DFT results

Within SCAN+rVV10, Cs2AuI (Fm-3m) is found to have a formation energy from the elements of -1.16 eV per atom.

WAl2Cu (P4/mmm) was studied in HSE06 hybrid DFT (remark: doubtful: it includes the strain energy of another functional's geometry), where its formation energy from the elements equals 0.00 eV per atom.

Within mBEEF, BaAu$_{2}$AgZn$_{2}$ (P$\bar{3}$m1) (remark: doubtful: it includes the strain energy of another functional's geometry) is found to have a formation energy from the elements of -0.49 eV per atom.

Tl$_{2}$PbI$_{4}$ (C2/m) was studied in HSE06 hybrid DFT (remark: doubtful: it relaxed to a cell whose proportions differ from the given one's by over 8%), where its formation energy from the elements equals -0.80 eV per atom.

Sc3In3Sn2GeAl3 (P-1) was studied in DFT (PBEsol), where its formation energy from the elements equals -0.36 eV per atom.

Within DFT (PBEsol), BaLuO$_{2}$Cl (P4mm) is found to have a formation energy from the elements of -3.03 eV per atom.

Within r2SCAN meta-GGA, InGaAs2O8 (P-1) is found to have a formation energy from the elements of -1.54 eV per atom.

In$_{5}$P$_{4}$Sb (I$\bar{4}$) was studied in HSE06 hybrid DFT, where its formation energy from the elements equals -0.29 eV per atom.

HfTiNbN3 (I4mm) was studied in LAK (remark: doubtful: it includes the strain energy of another functional's geometry), where its formation energy from the elements equals -1.52 eV per atom.

Within DFT-LDA, TiAuZnAl (Pmmm) is found to have a formation energy from the elements of -0.47 eV per atom.

Cd$_{4}$S$_{3}$Te (P3m1) was studied in PET-OMAD-S (machine-learned potential), where its formation energy from the elements equals -0.54 eV per atom.

Within r²SCAN+D4, GaAl$_{2}$BP$_{4}$ (Amm2) (remark: doubtful: it includes the strain energy of another functional's geometry) is found to have a formation energy from the elements of -0.43 eV per atom.

MnFe$_{2}$Al$_{3}$ (P4/mmm) was studied in HSE06 hybrid DFT, where its formation energy from the elements equals 0.06 eV per atom.

LiZrRuSb (F-43m) was studied in DFT (PBEsol), where its formation energy from the elements equals -0.65 eV per atom.

CuAgZnGeS$_{4}$ (I$\bar{4}$) was studied in rSCAN (remark: doubtful: it includes the strain energy of another functional's geometry), where its formation energy from the elements equals -0.52 eV per atom.

KYSTe (R3m) was studied in DFT (PBEsol), where its formation energy from the elements equals -1.64 eV per atom.

NaLiSeO$_{4}$ (F$\bar{4}$3m) was studied in MACE-MPA-0+D3(BJ) (machine-learned potential), where its formation energy from the elements equals -1.37 eV per atom.

indium niobate (InNbO$_{4}$) (I$\bar{4}$m2) was studied in RPA@r²SCAN, where its formation energy from the elements equals -2.33 eV per atom.

delafossite YCuO$_{2}$ (R$\bar{3}$m) was studied in MACE-MPA-0 (machine-learned potential), where its formation energy from the elements equals -2.50 eV per atom.

Within SG4, Ga$_{4}$NAs$_{3}$ (Cm) is found to have a formation energy from the elements of -0.17 eV per atom.

Ag$_{4}$CuAu$_{3}$Bi$_{4}$ (I$\bar{4}$2m) was studied in r2SCAN meta-GGA, where its formation energy from the elements equals 0.08 eV per atom.

Within WC, TiMo$_{2}$Ru (I4/mmm) (remark: doubtful: it includes the strain energy of another functional's geometry) is found to have a formation energy from the elements of -0.22 eV per atom.

gallium niobate (GaNbO$_{4}$) (F$\bar{4}$3m) was studied in r²SCAN+D3(BJ), where its formation energy from the elements equals -2.40 eV per atom.

Ba$_{3}$SiS$_{4}$O (R3m) was studied in DFT (PBEsol), where its formation energy from the elements equals -1.97 eV per atom.